| compound | system | theory | remark | result |
|---|---|---|---|---|
| a free-standing (112) film of 8 cation layers cut from tetragonal (P42/nmc) Hf0.5Zr0.5O2 | indexed on a 3.6 × 3.6 × 5.2 Å cell, Hf and Zr in alternate planes, with 3 HCl taken up on each face per 37 Å² cell | r2SCAN+rVV10 | not checked against measurements; it may have no barrier to the lower form; sensitive to the arrangement of H; only metastable | cation interlayer relaxation Δd_1,2 vs. bulk (counted from the higher-E_vac surface) -2.7 %; cation interlayer relaxation Δd_2,3 vs. bulk (counted from the higher-E_vac surface) 0.5 %; cation interlayer relaxation Δd_3,4 vs. bulk (counted from the higher-E_vac surface) 0.3 %; cation interlayer relaxation Δd_4,5 vs. bulk (counted from the higher-E_vac surface) 0.7 %; cation interlayer relaxation Δd_5,6 vs. bulk (counted from the higher-E_vac surface) -0.9 %; cation interlayer relaxation Δd_6,7 vs. bulk (counted from the higher-E_vac surface) 5.1 % |
| Pca2_1 HfO₂ (011) slab in vacuum (8 cation layers) | c as the polar axis, 3 O removed from each side per 37 Å² cell, 2 F added for every O removed | r2SCAN+rVV10 | not checked against measurements | cation interlayer relaxation Δd_1,2 vs. bulk (counted from the P+ surface) -11.0 %; cation interlayer relaxation Δd_2,3 vs. bulk (counted from the P+ surface) 8.1 %; cation interlayer relaxation Δd_3,4 vs. bulk (counted from the P+ surface) 1.8 %; cation interlayer relaxation Δd_4,5 vs. bulk (counted from the P+ surface) 1.2 %; cation interlayer relaxation Δd_5,6 vs. bulk (counted from the P+ surface) -0.5 %; cation interlayer relaxation Δd_6,7 vs. bulk (counted from the P+ surface) 10.4 % |